{"compound": "rhombohedral IrCo3Ag", "space_group": "R3m", "method": "PBEsol", "density [g/cm³]": 12.56, "mean distance to the nearest neighbour [Å]": 2.499, "lattice constant a [Å]": 2.626, "lattice constant c [Å]": 31.69, "mean distance from the Ag site to its 12 nearest neighbours [Å]": 2.677}
{"compound": "LiNbN2", "space_group": "R-3m", "method": "r2SCAN", "volume [Å³/atom]": 12.5}